[LDA] monoclinic VWBC (Pm, No. 6) (remark: doubtful: it includes the strain energy of another functional's geometry): energy of mixing from VWB2 and VWC2 in the Amm2 structure = 227.9 meV/atom